First-principles data

According to r²SCAN, YSc₂Fe (space group P4/mmm) has a net spin moment of 0.2 μ_B/atom.
According to r²SCAN, Sm₃Rh (space group Pnma) has a mean atoms-in-molecules (AIM) charge on Sm of 0.75 e and a mean atoms-in-molecules (AIM) charge on Rh of -2.25 e.
According to r²SCAN+U, Li2UPuBr8 (space group P2/m) has a convex hull distance ΔE_hull of 52 meV atom⁻¹ and a theoretical density of 4.91 g/cm^3.
According to r²SCAN, LaZrAs2 (space group R-3m) has a bulk modulus K of 95 GPa.
At the r²SCAN+U+rVV10 level, TlMnAuCl₆ (space group C2) shows an atomic volume of 28 A^3/atom.
According to r²SCAN+rVV10, Ag₂AuSiTe₄ (space group I4̄2m) has a C11 of 61.7 GPa, a C12 of 48.9 GPa, a C13 of 51.1 GPa, a C33 of 64.4 GPa, a C44 of 16.2 GPa and a C66 of 18.9 GPa.
According to r²SCAN, FePd14Pt (space group Amm2) has an electric field gradient V_zz at Fe of -1.80 ×10²¹ V/m² and an asymmetry parameter η of the Fe EFG tensor of 0.78.
At the r²SCAN level, PdPt₄Cu₄ (space group I4/mmm) shows a real part of the relative permittivity at 633 nm of -15 and an imaginary part of the dielectric constant at a wavelength of 633 nm of 17.
At the r²SCAN+rVV10 level, Cs2SiOSe2 (space group C2/m) shows a ΔE_f of -1.7 eV per atom.
At the r²SCAN+rVV10 level, ordered Ba₀.₅Ca₀.₅S (space group R3̄m) shows an atomic volume of 27 A^3/atom.
At the r²SCAN level, Zn₂(O₂)(SeO₄)₂ (space group P2₁/c) shows a mean atoms-in-molecules (AIM) charge on Zn of 1.46 e, a mean atoms-in-molecules (AIM) charge on Se of 3.05 e and a mean atoms-in-molecules (AIM) charge on O of -0.90 e.
At the r²SCAN level, Mn3RhAl4 (space group P2/m) shows a nearest-neighbour bond length d(Rh–Al) of 2.55 Å and a nearest-neighbour bond length d(Mn–Al) of 2.61 Å.
At the r²SCAN level, Na₂MnSe₂S (space group C2/m) shows a computed minimum direct band gap of 0.74 eV.
At the r²SCAN+rVV10 shifted to the HSE06 gap level, Sr₂MgBr₆ (space group P2₁/c) shows a principal refractive index at 589 nm (24° from a) of 1.89, a 589 nm refractive index for polarization 58° off the c-axis of 1.89 and a RI at 589 nm (along b) of 1.90.
According to r²SCAN+U, vanadium(III) phosphate (VPO₄) (space group Pnma) has a dE_g/dP of -4.7 meV/GPa, a computed volume deformation potential of the band gap a_V of 0.54 eV, a logarithmic volume derivative of the magnetic moment of 0.17 and a B of 115 GPa.
According to r²SCAN, CuAu8Sn2 (space group Immm) has a mean Cu Bader volume of 10.9 Å³, a mean Au Bader volume of 19.9 Å³ and a mean Sn Bader volume of 19.0 Å³.
According to r²SCAN, potassium beryllium fluoroborate (KBe₂(BO₃)F₂) (space group R32) has an electron mass m* in the basal (ab) plane of 0.64 m_e and a conduction-band effective mass along c of 0.51 m_e.
According to r²SCAN, La2Pd3Al4Ge (space group P-4m2) has an atomic volume of 20 A^3/atom.
At the r²SCAN+U shifted to the HSE06 gap level, Mo₄O₁₁ (space group P1) shows a 589 nm refractive index for polarization 13° off the c-axis of 1.68, a n (λ = 589 nm, E at 19° to b) of 1.60 and a principal refractive index at 589 nm (11° from a) of 2.02.
According to r²SCAN, Y2ScIn (space group P4/mmm) has a μ_0M of 0.19 T and a DOS spin polarization at E_F of 68 %.
At the r²SCAN level, Y₃Ir₇Si₄ (space group C2/m) shows a plasma frequency of 2.58 eV, a Fermi-surface rms average of v_F of 3.48 ×10⁵ m/s, a figure of merit ρ_0λ of 28.8 ×10⁻¹⁶ Ω m², a lowest plasma frequency ω_p of 1.75 eV, a maximum Drude plasma frequency of 3.16 eV and a resistivity–mean free path product along the best axis of 21.1 ×10⁻¹⁶ Ω m².
According to r²SCAN, LaMgPd (space group Pnma) has a C44 of 25.7 GPa, a C55 of 20.3 GPa and a C66 of 22.1 GPa.
At the r²SCAN level, WMo₅ (space group C2/m) shows a DOS at E_F of 0.53 per eV per atom.
According to r²SCAN+rVV10 shifted to the HSE06 gap, Rb₃Pm₂HoSe₆ (space group C2/m) has a refractive index along c* at a wavelength of 589 nm of 2.31, a RI at 589 nm (along b) of 2.48 and a refractive index n_a at 589 nm of 2.48.